First-principles data

Calculations on MgPdS₂ (space group C2/m) (gap: HSE06, wavelength: 193, period: 100, width: 30, height: 150) with Meep, on r2SCAN with the gap of HSE06 yield a wire-grid extinction ratio (ER) at λ = 193 nm of 32.5 dB and a pass-axis transmittance of the wire grid at 193 nm of 27 %. With Meep, on r2SCAN with the gap of HSE06, we obtain for Ba₄La₄AlTi₇O₂₁N₃ (space group P1) a wire-grid extinction ratio (ER) at λ = 193 nm of 47.1 dB. Calculations on silver tantalate (space group R3̄c) (gap: HSE06, wavelength: 193, period: 100, width: 30, height: 150) with an index that was given by hand (remark: with an index that was given by hand) yield a wire-grid extinction ratio (ER) at λ = 193 nm of 48.5 dB, a pass-axis transmittance of the wire grid at 193 nm of 28 %, a real part of the film's complex refractive index at 193 nm of 2.23 and a k_film(193 nm) of 1.13. With Meep, on r2SCAN, we obtain for Ta₅Sn₂Ge (space group I4/mcm) (gap: HSE06, wavelength: 193, period: 100, width: 30, height: 150) a wire-grid extinction ratio (ER) at λ = 193 nm of 27.0 dB and a pass-axis transmittance of the wire grid at 193 nm of 29 %. With Meep, on r2SCAN+rVV10 with the gap of HSE06, we obtain for In4AlN5 (space group Cmc21) a wire-grid extinction ratio (ER) at λ = 193 nm of 42.7 dB and a pass-axis transmittance of the wire grid at 193 nm of 27 %. Calculations on CuTiO3 (space group Cm) with Meep, on r2SCAN+U with the gap of HSE06 yield a wire-grid extinction ratio (ER) at λ = 193 nm of 27.0 dB and a pass-axis transmittance of the wire grid at 193 nm of 28 %. With Meep, on r2SCAN+rVV10 with the gap of HSE06, we obtain for stibioclaudetite (SbAsO₃) a wire-grid extinction ratio (ER) at λ = 193 nm of 39.9 dB and a pass-axis transmittance of the wire grid at 193 nm of 26 %. Calculations on gadolinium titanium niobate (space group Pna2₁) (gap: HSE06, wavelength: 193, period: 100, width: 30, height: 150) with an index that was given by hand (remark: with an index that was given by hand) yield a wire-grid extinction ratio (ER) at λ = 193 nm of 62.9 dB, a pass-axis transmittance of the wire grid at 193 nm of 28 %, a real part of the film's complex refractive index at 193 nm of 2.21 and a k_film(193 nm) of 1.17. With Meep, on r2SCAN with the gap of HSE06, we obtain for Ba₂LaNbO₆ (space group C2/m) (gap: HSE06, wavelength: 193, period: 100, width: 30, height: 150) a wire-grid extinction ratio (ER) at λ = 193 nm of 41.0 dB and a pass-axis transmittance of the wire grid at 193 nm of 27 %. With Meep, on r2SCAN+rVV10 with the gap of G0W0 from r2SCAN, we obtain for InSb₃O₆ (space group P2₁/c) (gap: G0W0, wavelength: 193, period: 100, width: 30, height: 150) a wire-grid extinction ratio (ER) at λ = 193 nm of 32.1 dB and a pass-axis transmittance of the wire grid at 193 nm of 26 %. With Meep, on r2SCAN with the gap of HSE06, we obtain for Nd2WO6 (space group P212121) (gap: HSE06, wavelength: 193, period: 100, width: 30, height: 150) a wire-grid extinction ratio (ER) at λ = 193 nm of 41.0 dB and a pass-axis transmittance of the wire grid at 193 nm of 26 %. Calculations on Rb₄Ge₂Sb₂OS₇I₂ (space group P1) with Meep, on r2SCAN+rVV10 with the gap of HSE06 yield a wire-grid extinction ratio (ER) at λ = 193 nm of 42.9 dB and a pass-axis transmittance of the wire grid at 193 nm of 27 %.